First-principles data

Calculations on Sc5Si2Te2 (space group Cmce, orthorhombic) with r²SCAN yield a formation energy per atom of -1.06 eV atom⁻¹. Calculations on zinc azide (space group P2_1/c, monoclinic) with r²SCAN+rVV10 yield a mean atomic volume of 13.3 Å^3/atom. Calculations on Al4CoSr (space group Pmma, orthorhombic) with r²SCAN yield a formation energy per atom of -0.36 eV atom⁻¹. Calculations on NaCa4B3N6 (space group Im-3m) (temperature: 300, mass of: Na, mass: 6.9) with Boltzmann equation in the hybrid HSE06, with Na's mass set to 6.9 yield a mean relative phonon linewidth at 300 K (BTE, HSE06, one element's mass changed) of 8.02 %.